Simulation summary

Compound	Symmetry	System	Functional	Result
Ag2CuSn	Pm, #6	ε_biax = +2.4% in the (001) plane	DFT (PBEsol)	maximum distance from Cu to its first-shell neighbors 3.168 Å; lattice strain Δd/d_0 of the (001) planes -2.910 %
ordered CuIn0.25Ga0.75O2	C2/m, #12	ε_biax = -0.8% in the (001) plane	DFT-LDA	maximum distance from Cu to its first-shell neighbors 1.815 Å; lattice strain Δd/d_0 of the (001) planes 0.932 %
Cu2Al2SbPCl2	C2, #5	ε_biax = +0.8% in the (100) plane	DFT (PBE)	maximum distance from Cu to its first-shell neighbors 2.198 Å; lattice strain Δd/d_0 of the (100) planes -0.850 %
ordered CuIn0.75Al0.25O2	C2/m, #12	ε_biax = +1.5% in the (001) plane	DFT (PBEsol)	maximum distance from Cu to its first-shell neighbors 1.882 Å; lattice strain Δd/d_0 of the (001) planes -1.496 %
PtCu3Al8	C222	-3% biaxial strain in the (100) plane	DFT (PBEsol)	maximum distance from Cu to its first-shell neighbors 2.563 Å; lattice strain Δd/d_0 of the (100) planes 2.740 %
Cu3AsS4	Pmn21	+0.5% biaxial strain in the (001) plane	DFT (PBE)	maximum distance from Cu to its first-shell neighbors 2.337 Å; lattice strain Δd/d_0 of the (001) planes -0.272 %
AuCu3Sn4	C2/m, #12	ε_biax = +1.6% in the (001) plane	DFT (PBEsol)	maximum distance from Cu to its first-shell neighbors 2.810 Å; lattice strain Δd/d_0 of the (001) planes -1.368 %
PdCuSn8	C222, #21	uniaxial [100] strain of +2.4%	DFT (PBE)	maximum distance from Cu to its first-shell neighbors 2.842 Å; average transverse strain -0.854 %
AgCuAs2S2	Pmc21, #26	uniaxial [100] strain of -0.8%	DFT (PBEsol)	maximum distance from Cu to its first-shell neighbors 2.409 Å; average transverse strain 0.261 %
ScBa2Cu3O7	Pmmm, #47	-	DFT (PBEsol)	maximum distance from Cu to its first-shell neighbors 1.932 Å
Sr2CuO3	Immm	-2.4% biaxial strain in the (001) plane	DFT (PBE)	maximum distance from Cu to its first-shell neighbors 1.997 Å; lattice strain Δd/d_0 of the (001) planes 1.673 %
Ti2CuAl	Cmmm	at 4 GPa	r2SCAN meta-GGA	maximum distance from Cu to its first-shell neighbors 2.862 Å; volumetric change -2.848 %
Cd2CuO3	Immm, #71	ε_biax = +0.5% in the (100) plane	DFT (PBEsol)	maximum distance from Cu to its first-shell neighbors 1.943 Å; lattice strain Δd/d_0 of the (100) planes -0.427 %
Ni3Cu3Sn2	Pm, #6	uniaxial [100] strain of -3%	DFT (PBE)	maximum distance from Cu to its first-shell neighbors 2.863 Å; average transverse strain 1.301 %
Ag5CuSn2	Pmm2, #25	uniaxial [100] strain of -1.5%	DFT (PBEsol)	maximum distance from Cu to its first-shell neighbors 2.994 Å; average transverse strain 0.553 %
CuHgSBr	Pmma, #51	ε_biax = +1% in the (100) plane	DFT (PBE)	maximum distance from Cu to its first-shell neighbors 2.794 Å; lattice strain Δd/d_0 of the (100) planes -1.303 %